compound; symmetry; method; remark; net magnetization [μ_B/atom]
Ge16Sc13; Cmmm, no. 65; r2SCAN; -; 0.00
F20Nb6Sr3; P-3c1, no. 165; r2SCAN; -; 0.00
Co3MnTi2; R-3m, no. 166; r2SCAN; -; 0.79
rhombohedral chromium(III) sulfide; R-3, no. 148; r2SCAN; the magnetic order is undecided; 0.00
beryllium selenide; R3m, no. 160; HSE06+D3; -; 0.00
gadolinium titanium niobate; Pna21, no. 33; r2SCAN; the magnetic order is undecided; 0.00
CsP2Pa; R-3m, no. 166; r2SCAN+rVV10; -; 0.00
ZnGa2GeN4; I-4; r2SCAN; -; 0.00
COTi3; C2/c, no. 15; r2SCAN; -; 0.00
N4Pt2Ti5; P-3m1, no. 164; LDA; -; 0.00
Ga2O5Zn2; P63/mmc, no. 194; r2SCAN; -; 0.00
SrIrAl; P4/nmm; r2SCAN+rVV10; -; 0.00
SrCu2O4; P4/mnc; r2SCAN+U; -; 0.00
As2HgO6; P-31m, no. 162; r2SCAN+rVV10; -; 0.00
CdRb2SiTe4; I-42m, no. 121; r2SCAN; -; 0.00
C-type lutetium oxide; -; r2SCAN; -; 0.00
YInTiO5; Pnma; HSE06; -; 0.00
Zr5Ge3Te; Aea2; r2SCAN; -; 0.00
B2SSe; P2/m, no. 10; HSE06+D3; -; 0.00
C9Ga2W10; P-6m2, no. 187; r2SCAN; -; 0.00
Au4C6Ta3Ti6; R3m, no. 160; r2SCAN; -; 0.00
yttrium(III) selenide; Fddd, no. 70; HSE06+D3; -; 0.00
O5Pb2U; C2/c, no. 15; HSE06+D3; -; 0.00
AsC16InPb18Ti8Zr24; P3m1, no. 156; r2SCAN; -; 0.00